Computed values

When the (11-20) face of rhombohedral Ga$_5$N$_2$As$_2$Sb (space group R3m, #160) (3.7 Å thick film) is calculated with TM, the IP is 5.34 eV.
When the (11-20) face of rhombohedral CdInPS (space group R3m, #160) (6.2 Å thick film) is calculated with PET-OMat-S+D3(BJ) (machine-learned potential), the γ$_{surf}$ is 0.70 J/m2.
We ran r2SCAN meta-GGA on the (100) face of tetragonal Co$_3$Cu$_4$ (space group I4mm, #107) (5.0 Å thick film) (remark: doubtful: the cells may differ in a second way, such as a distortion that only some of them made, so their differences needn't come from the stated change) and found that its γ$_{surf}$ is 1.96 J/m2.
We ran PBEsol+DMFT on neutral V_Mg in MgCuO₂ (space group Cmme) (32-atom supercell) and found that its largest local d moment surviving at long times in the paramagnet is 0.470 Bohr magnetons and its maximum short-time (τ = 0) d-shell moment is 0.920 Bohr magnetons.
We ran EV93 on DyCo2Si2 (space group I4/mmm) and found that its mean density of states in a window of roughly ±0.4 eV centred on E$_F$ is 1.109 states/eV per atom, its spin polarisation of the electronic states near the Fermi level is -47.01 % and its highest spin magnetic moment among all atomic sites is 4.679 Bohr magnetons.
We ran HSE06 hybrid DFT on the (111) surface of ScRh3 (space group Pm-3m) (9.0 Å film) and found that its WF is 4.02 eV.
When a C substitutional on N ($\mathrm{C_{N}}$) (next to 1 In, 2 Sc and 3 Y) in monoclinic Y$_3$Sc$_3$In$_2$N$_8$ (space group P2/m, #10) (1 out of 16) is calculated with r2SCAN+D3(BJ)-ATM, the calculated widest band gap in the vicinity of the Fermi level is 0.752 eV and the calculated electronic gap between occupied and empty levels is 0.000 eV.
When tetragonal Y$_4$Cu$_4$O$_4$SeS$_3$ (space group I4mm, #107) is calculated with GW (G0W0 from HSE06), the calculated E$_{gap}$ is 2.55 eV.